- (0001) surface of β-Si₃N₄ covered with 6.0 F/nm² and 6.0 NH/nm², top Si atom (originally bonded to 3 N and 1 F) carrying 1 SCH3 (the surface has 1 F fewer), 1.50 nm² cell: r2SCAN+rVV10 atoms-in-molecules (AIM) Bader charge of Si 3.12 e, total ligand charge from Bader analysis -0.70 e, outward movement of the Si atom 0.05 angstrom, shortest surface bond of the Si atom 1.70 angstrom, CN of Si to the surface (remaining bonds, excluding ligands) 3